PBEsol gives the (11-20) face of Ag4 Al3 (R3m) (5.8 Å film) (remark: doubtful) a D(E) averaged from about 0.2 eV below to about 0.2 eV above EF of 0.292 states/eV per atom.
PBEsol gives a film with its surfaces parallel to the (11-20) planes of Al1 Co1 Cu2 (about 8 Å thick, with In for the outermost Al) a D(E) averaged from about 0.2 eV below to about 0.2 eV above EF of 0.772 states/eV per atom, a spin polarisation in the vicinity of the Fermi level of -40.48 % and a largest on-site spin moment of 1.534 Bohr magnetons.
PBEsol predicts that Al5 Ir4 Ti1 (P4/mmm) has a D(E) averaged from about 0.2 eV below to about 0.2 eV above EF of 0.276 states/eV per atom, a Voigt–Reuss–Hill shear modulus of 111.8 GPa, a Young's modulus E in the Hill approximation of 282.6 GPa, a stiffness matrix element C11 of 383.8 GPa, a stiffness matrix element C12 of 111.7 GPa and a stiffness matrix element C13 of 149.2 GPa.
r²SCAN+rVV10 gives a two-dimensional structure of Mo1 S2 Se2 Ta1 (Pmc2_1) (1 layer) a D(E) averaged from about 0.2 eV below to about 0.2 eV above EF of 0.449 states/eV per atom.
PBEsol predicts that the (010) face of Au1 Ni3 Sn3 (Cm) (6.0 Å film) has a D(E) averaged from about 0.2 eV below to about 0.2 eV above EF of 0.686 states/eV per atom.
r²SCAN predicts that the (100) face of Au1 Sb2 Sn1 (Cmmm) (5.9 Å film) (remark: doubtful) has a D(E) averaged from about 0.2 eV below to about 0.2 eV above EF of 0.458 states/eV per atom.
PBEsol gives a film with its surfaces parallel to the (11-20) planes of Ba2 Ge1 Pd1 (about 9 Å thick (on the ordered crystal's own axes)) a D(E) averaged from about 0.2 eV below to about 0.2 eV above EF of 0.845 states/eV per atom.
PBEsol gives a film with its surfaces parallel to the (110) planes of Au2 Cu1 Ta1 (about 8 Å thick) a D(E) averaged from about 0.2 eV below to about 0.2 eV above EF of 0.697 states/eV per atom.
r²SCAN+rVV10 gives Fe5 Ir1 (P4/mmm) a D(E) averaged from about 0.2 eV below to about 0.2 eV above EF of 0.492 states/eV per atom, a spin polarisation in the vicinity of the Fermi level of -37.23 % and a largest on-site spin moment of 3.094 Bohr magnetons.
r²SCAN predicts that the (101) surface of Hf4SiP (P4/mcc) (8.1 Å film) has a D(E) averaged from about 0.2 eV below to about 0.2 eV above EF of 0.615 states/eV per atom.
HISS gives the (11-20) surface of InAu2Sb (R-3m) (10.4 Å film) (remark: doubtful: the cell's symmetry or starting geometry may have kept it from a lower structure) a D(E) averaged from about 0.2 eV below to about 0.2 eV above EF of 0.418 states/eV per atom.
HSE06 predicts that the (100) face of Ag1 Cu5 (Cmmm) (10.9 Å film) has a D(E) averaged from about 0.2 eV below to about 0.2 eV above EF of 0.216 states/eV per atom.
PBEsol gives the (110) face of Co3 Ni4 Pt2 (C2/m) (9.7 Å film) a D(E) averaged from about 0.2 eV below to about 0.2 eV above EF of 1.312 states/eV per atom, a spin polarisation in the vicinity of the Fermi level of -72.57 % and a largest on-site spin moment of 2.005 Bohr magnetons.
OFR2 predicts that a (110) film of Sr4RhAg2 (about 13 Å thick (on the ordered crystal's own axes)) has a D(E) averaged from about 0.2 eV below to about 0.2 eV above EF of 0.666 states/eV per atom.
rev-vdW-DF2 gives the (110) face of Heusler ZrNi2Ga (8.5 Å film) a D(E) averaged from about 0.2 eV below to about 0.2 eV above EF of 0.625 states/eV per atom.
r²SCAN+SOC predicts that the (10-10) surface of Zr3Ir2PdAl3 (P-62m) (6.2 Å film) has a D(E) averaged from about 0.2 eV below to about 0.2 eV above EF of 0.847 states/eV per atom.
HSE06 gives the (110) face of Ni5 Pt3 (P4/mmm) (5.6 Å film) a D(E) averaged from about 0.2 eV below to about 0.2 eV above EF of 0.363 states/eV per atom, a spin polarisation in the vicinity of the Fermi level of -36.05 % and a largest on-site spin moment of 1.359 Bohr magnetons.
r²SCAN gives the (100) face of Nb2 Pd1 Si2 (P4/mbm) (19.1 Å film) a D(E) averaged from about 0.2 eV below to about 0.2 eV above EF of 0.671 states/eV per atom.
HSE06 predicts that the (11-20) face of β-USi2 (4.0 Å film) (remark: doubtful: the cells may be in different spin or electronic states, so their differences needn't come from the stated change) has a D(E) averaged from about 0.2 eV below to about 0.2 eV above EF of 0.178 states/eV per atom, a spin polarisation in the vicinity of the Fermi level of 43.52 % and a largest on-site spin moment of 1.887 Bohr magnetons.
r²SCAN predicts that a film with its surfaces parallel to the (110) planes of Al1 Mn1 Pt2 (about 12 Å thick, with Zn for the outermost Al) has a D(E) averaged from about 0.2 eV below to about 0.2 eV above EF of 0.405 states/eV per atom, a spin polarisation in the vicinity of the Fermi level of -14.66 % and a largest on-site spin moment of 4.436 Bohr magnetons.
rVV10 predicts that a two-dimensional structure of F1 Mn1 S5 (P1) (1 layer) has a D(E) averaged from about 0.2 eV below to about 0.2 eV above EF of 0.294 states/eV per atom, a spin polarisation in the vicinity of the Fermi level of 17.12 % and a largest on-site spin moment of 3.453 Bohr magnetons.
PBEsol gives Au2 In6 Sn1 (P-3m1) a D(E) averaged from about 0.2 eV below to about 0.2 eV above EF of 0.341 states/eV per atom.
LDA gives the (10-10) face of Ge1 Ni2 Zn2 (P-3m1) (13.6 Å film) a D(E) averaged from about 0.2 eV below to about 0.2 eV above EF of 0.459 states/eV per atom.
HSE06 predicts that the (101) surface of NiCuIn4 (P4/mmm) (10.7 Å film) (remark: doubtful) has a D(E) averaged from about 0.2 eV below to about 0.2 eV above EF of 0.384 states/eV per atom.